Within AM05, tetragonal intermetallic Co4Ni2Al5In (I4/mmm) (remark: doubtful: it includes the strain energy of another functional's geometry) is found to have a mixing energy relative to Co2NiAl3 and Co2NiIn3 in the P4/mmm structure of 40.04 meV/atom.

Within DFT-PBEsol, tetragonal intermetallic Co4Ni2AlIn5 (I4/mmm) (remark: doubtful: the cell and its end members may not have kept one structure) is found to have a mixing energy relative to Co2NiAl3 and Co2NiIn3 in the P4/mmm structure of 28.20 meV/atom.

tetragonal intermetallic Co4Ni2Al3In3 (I4/mmm) was studied in AM05 (remark: doubtful: it includes the strain energy of another functional's geometry), where its mixing energy relative to Co2NiAl3 and Co2NiIn3 in the P4/mmm structure equals 77.62 meV/atom.